Q: What does r2SCAN shifted to the HSE06 gap give for monoclinic CsKPbO₃ (C2/c)?
A: The static index of refraction (electronic only) is 1.88, the high-frequency dielectric constant is 3.53, the n at 589 nm is 1.95, the birefringence in the long-wavelength limit is 0.094, the birefringence Δn at 589 nm is 0.110 and the constringence is 13.

Q: What does r2SCAN meta-GGA give for Sc4RhGa12 (Im-3m)?
A: The EFG tensor eigenvalue Vzz for Sc is 1.77 ×10²¹ V/m², the asymmetry parameter of the electric field gradient at Sc is 0.00, the size of the Sc NMR quadrupolar coupling CQ is 9.44 MHz, the highest NQR transition frequency for Sc is 2.02 MHz and the EFG tensor eigenvalue Vzz for Rh is 0.00 ×10²¹ V/m².

Q: What does r2SCAN meta-GGA give for hexagonal molybdenum monoarsenide (P-6m2)?
A: The unscreened plasma energy of the conduction electrons is 5.00 eV, the unscreened plasma energy (minimum over polarisation directions) is 4.72 eV, the lowest bulk plasmon energy is 1.03 eV, the threshold photon energy ħω_ib for interband absorption is 0.87 eV, the spectral width of the transmission window above the plasmon is 0.00 eV and the opaque-surface solar absorptance α_sol is 51 %.

Task: estimate the r2SCAN meta-GGA result for MgZr3Fe8 (R3m).
Answer: magnetic moment 1.2 μB/atom

Task: estimate the r2SCAN meta-GGA result for orthorhombic Ag₅SbS₄Br₂ (Amm2).
Answer: calculated direct band gap with SOC 0.98 eV

Task: estimate the r2SCAN meta-GGA result for orthorhombic Y₅ZrIr₆ (Immm).
Answer: ρ × λ (worst axis) 24.1 ×10⁻¹⁶ Ω m²

Q: What does r2SCAN+rVV10 give for GdYI6 (C2)?
A: The Gd 5d orbital occupancy per atom is 1.8, the Gd 4f orbital occupancy per atom is 7.1, the Gd 4f-band center vs. VBM (occupied states) is -4.55 eV, the Y 4d orbital occupancy per atom is 1.8, the I 5p orbital occupancy per atom is 5.3 and the I 5p-band center vs. VBM (occupied states) is -1.40 eV.

Q: What does r2SCAN+U shifted to the HSE06 gap give for Fe2CrO5 (Cmcm)?
A: The static index of refraction (electronic only) is 2.34, the high-frequency dielectric constant is 5.48, the n at 589 nm is 2.67, the birefringence in the long-wavelength limit is 0.073, the birefringence Δn at 589 nm is 0.442 and the direct-transition absorption onset at α = 1 × 10⁴ cm⁻¹ is 2.18 eV.